DFT results

[r2SCAN with spin–orbit coupling] cubic Fe2VAl (Fm-3m) (remark: The undoped crystal's own electrons and holes change the coefficient by 10 μV/K or more up to 10¹⁹ per cm³ at 300 K, up to 10²⁰ at 600 K and up to 10²⁰ at 900 K, and the second set's often at heavier doping and lower temperature too. Those values, of which some even have their sign reversed, hang on the gap, and on giving electrons and holes the same relaxation time): undoped electrical conductivity over relaxation time at 300 K = 0.17 ×10¹⁸ per Ω m s, undoped electrical conductivity over relaxation time at 600 K = 1.9 ×10¹⁸ per Ω m s, undoped electrical conductivity over relaxation time at 900 K = 5.4 ×10¹⁸ per Ω m s